Computed values

MgPd<sub>2</sub> (Pnma) by anisotropic Eliashberg theory in r2SCAN → anisotropic Migdal–Eliashberg critical temperature T<sub>c</sub> calculated with r²SCAN 0.0 K
Hf<sub>2</sub>Pt<sub>3</sub> (Cmcm) by r2SCAN+rVV10, for the best-conducting or the mean polarisation (remark: above a zero of ε1 at 1.78 eV that is too damped to count) → E<sub>pl</sub> of the lowest plasmon mode (best-conducting or average polarization) 12.72 eV